{"compound": "RhAsS", "space_group": "Pmn2₁", "method": "DFT-PBEsol", "shear modulus (Hill average) [GPa]": 85.29, "Young's modulus (Hill average) [GPa]": 217.1, "Poisson's ratio (Hill average)": 0.273, "longitudinal speed of sound in a polycrystal [km/s]": 6.216, "transverse speed of sound in a polycrystal [km/s]": 3.475, "elastic Debye temperature [K]": 452.9}